Simulation summary

Q: What does LDA give for SnPb<sub>2</sub>S<sub>2</sub>Se (I4/mmm, tetragonal)?
A: The isotropic shear modulus μ (Hill approximation) is 35.00 GPa, the VRH-averaged elastic modulus E is 88.61 GPa, the second-order elastic constant C<sub>11</sub> is 109.2 GPa, the second-order elastic constant C<sub>12</sub> is 65.75 GPa, the second-order elastic constant C<sub>13</sub> is 14.57 GPa and the second-order elastic constant C<sub>33</sub> is 159.7 GPa.

Q: What does vdW-DF-cx give for GaAlSb2 (I-42d)?
A: The hole effective mass (harmonic mean over directions) is 0.109 m₀.

Task: estimate the WC result for Sr<sub>2</sub>SeO (P4/mmm, tetragonal) (remark: doubtful: the cell and its end members may not have kept one structure).
Answer: mixing energy relative to SrO and SrSe in the Fm-3m structure 358.6 meV per atom

Task: estimate the PBEsol result for Na<sub>4</sub>H<sub>3</sub>Cl (Pm-3m, cubic).
Answer: hole effective mass (harmonic mean over directions) 1.299 m₀, isotropic shear modulus μ (Hill approximation) 17.44 GPa, VRH-averaged elastic modulus E 42.20 GPa, highest zone-center phonon frequency of the computed cell 661.2 cm⁻¹, mixing energy relative to NaCl and NaH in the Fm-3m structure 67.09 meV per atom and Hill-averaged Poisson ratio 0.210

Q: What does MS2 give for cubic Laves phase SrPd2 (Fd-3m)?
A: The DOS near E<sub>F</sub> (about ±0.2 eV) is 0.479 states/eV per atom.

Q: What does PET-OMat-S (machine-learned potential) give for ordered In<sub>0.5</sub>Al<sub>0.5</sub>P (P-4m2, tetragonal) (biaxially strained by +1.6% in the (100) plane)?
A: The ΔE vs. the undeformed cell is 5.299 meV per atom and the mean in-plane stress σ<sub>∥</sub> (positive = tensile) is 2.239 GPa.

Task: estimate the PBEsol result for ScAl2N3 (I-4m2).
Answer: minimum optical phonon frequency ω<sub>min</sub> at the Γ point (imaginary modes negative) 208.0 cm⁻¹, ⟨ε<sub>∞</sub>⟩ 5.561, mean long-wavelength refractive index 2.358 and optical birefringence (extraordinary minus ordinary) 0.033

Q: What does PBEsol give for WMoSi4 (Cmmm)?
A: The minimum optical phonon frequency ω<sub>min</sub> at the Γ point (imaginary modes negative) is 176.2 cm⁻¹, the electron-phonon coupling constant λ is 0.090 and the 300 K electron mean free path is 39.51 nm.